crystal  system  functional  remark  segregation energy at the most stable site, relative to a substitutional site in bulk NiAl (negative = favorable segregation) [eV]
Sn_Ni at the Σ3 (112)[1-10] STGB in CsCl-type NiAl  one solute atom per 0.80 nm²  r2SCAN meta-GGA  not checked against measurements  -0.76